Task: estimate the PET-OMat-S (machine-learned potential) result for TlCuTiN2 (P-4m2).
Answer: elastic stiffness constant C11 156.2 GPa, elastic stiffness constant C12 85.47 GPa, elastic stiffness constant C13 28.59 GPa, elastic stiffness constant C33 80.19 GPa and elastic stiffness constant C44 -4.22 GPa

Task: estimate the SevenNet-l3i5 (machine-learned potential) result for FePPt (P6̄2m).
Answer: elastic stiffness constant C11 -88.80 GPa, elastic stiffness constant C12 525.7 GPa, elastic stiffness constant C13 172.4 GPa, elastic stiffness constant C33 247.8 GPa and elastic stiffness constant C44 28.63 GPa

Q: What does DFT-PBEsol give for NaScTe₂ (I4/mcm) (remark: doubtful: the cell is unstable against strain in DFT)?
A: The elastic stiffness constant C11 is 19.70 GPa, the elastic stiffness constant C12 is 25.60 GPa, the elastic stiffness constant C13 is 9.42 GPa, the elastic stiffness constant C33 is 77.78 GPa and the elastic stiffness constant C44 is -7.00 GPa.

Q: What does PET-OMAD-S (machine-learned potential) give for AsBGaSb (R3m)?
A: The elastic stiffness constant C11 is 129.8 GPa, the elastic stiffness constant C12 is 38.65 GPa, the elastic stiffness constant C13 is 39.56 GPa, the elastic stiffness constant C33 is 82.26 GPa and the elastic stiffness constant C44 is -11.40 GPa.

Task: estimate the SevenNet-l3i5 (machine-learned potential) result for C₃Si₂Sn₃ (P3m1).
Answer: elastic stiffness constant C11 181.1 GPa, elastic stiffness constant C12 87.06 GPa, elastic stiffness constant C13 21.28 GPa, elastic stiffness constant C33 81.35 GPa and elastic stiffness constant C44 -20.13 GPa